Simulation summary

compound  case  theory  result
layered hexagonal Zn0.67Mg0.33O with Ce donors on 2.08% of the cation sublattice and compensating metal-site vacancies on 2.08% of it, flat layers imposed  zero external stress, random alloy modelled by one Zn30Mg16CeO48 SQS  r2SCAN+rVV10  volume per cation site 22.26 Å³; c/a ratio 1.260
polar orthorhombic (Pca21) Hf0.5Zr0.5O2 with uncompensated vacancies on 3.12% of the O sites  (111) film at 0% biaxial strain, one quasi-random Hf16Zr16O62 cell, uniform polarization reversal through the tetragonal structure  r2SCAN+rVV10  volume per cation site (at the transition state) 33.41 Å³; calculated band gap (at the transition state) 1.36 eV
wurtzite AlN with Ga on 12.5% of the cation sites and Lu on 12.5% of the cation sites  stress-free, one quasi-random Al36Ga6Lu6N48 cell, lowest unconstrained path found for polarization reversal in 48 formula units  r2SCAN+rVV10  volume per cation site (at the transition state) 22.77 Å³; c/a ratio (at the transition state) 1.616; calculated band gap (at the transition state) 3.45 eV
Ba-doped antipolar orthorhombic Pbca Hf0.75Zr0.25O2 with 6.25% Ba on the cation sites and 3.12% charge-compensating O vacancies on the O sites  zero external stress, random alloy modelled by one Hf23Zr7Ba2O62 SQS  r2SCAN+rVV10  volume per cation site 33.75 Å³
planar-constrained hexagonal h-BeO with 8.33% of the cations replaced by Mg  zero external stress, random alloy modelled by one Be44Mg4O48 SQS  r2SCAN+rVV10  volume per cation site 16.16 Å³; c/a ratio 1.803
wurtzite GaN alloyed with Zn and Ge at 25% and 25% of the cation sites, respectively  zero stress, single Ga24Zn12Ge12N48 SQS, lowest-energy unconstrained switching path found, 48 f.u. reversed  r2SCAN+rVV10  volume per cation site (at the transition state) 23.17 Å³; c/a ratio (at the transition state) 1.637; calculated band gap (at the transition state) 1.02 eV
wurtzite Zn0.67Mg0.33O:In with 12.5% cation-site substitution and 6.25% of cation sites vacant for charge compensation  stress-free, one Zn23Mg16In6O48 SQS, homogeneous ferroelectric reversal along the path through the layered-hexagonal nonpolar reference  r2SCAN+rVV10  volume per cation site (at the transition state) 23.31 Å³; c/a ratio (at the transition state) 1.318; calculated band gap (at the transition state) 1.57 eV
polar orthorhombic (Pca21) Hf0.5Zr0.5O2 with La on 6.25% of the cation sites and Ta on 6.25% of the cation sites  (001) film at -2% biaxial strain, one quasi-random Hf14Zr14La2Ta2O64 cell, uniform polarization reversal through the tetragonal structure  r2SCAN+rVV10  volume per cation site (at the transition state) 33.25 Å³; calculated band gap (at the transition state) 4.25 eV